Simulation summary

formula; space group; theory; remark; maximum zone-center phonon frequency (no LO-TO splitting) [cm^-1]
Mg2V2O7; C2/m; r2SCAN; without LO-TO splitting; 933